First-principles data

compound, symmetry, system, functional, remark, substitution energy [eV]
In2SbBi, "P-4m2, No. 115", "magnesium atom occupying an indium lattice site, 1 in 16", GGA-PBEsol, doubtful, -0.15